formula; case; method; remark; energetically favoured charge state with E_F at the top of the GaN valence band [e]; q (E_F at GaN CBM) [e]
an O vacancy near the interface of SiO2 on the polar faces of GaN; 1.4 Å into the amorphous SiO2 from interface 2, the N face, (000-1), of GaN against SiO2, at a site bonded to 2 Si; DFT (r2SCAN); "one site in one model; shallow levels aren't counted; includes a wider rearrangement of the stack"; 2; 0.00